First-principles data

short-circuited capacitor of tetragonal P4mm PbZr₀.₅Ti₀.₅O₃(001) with TiC(001) electrodes, 16 cation planes thick, ending in (Zr,Ti)O2 below and PbO above, ordered alloy, rock-salt TiC strained to fit the film, abrupt single-domain model, polarized away from the top interface, planes counted from the interface that the polarization points away from
functional: r2SCAN+rVV10
remark: not checked against measurements; the electrode is strained by up to 7.7%
avg. cation Bader charge, cation plane no. 13: 1.40 e
avg. cation Bader charge, cation plane no. 14: 2.47 e
avg. cation Bader charge, cation plane no. 15: 1.39 e
avg. cation Bader charge, cation plane no. 16: 2.31 e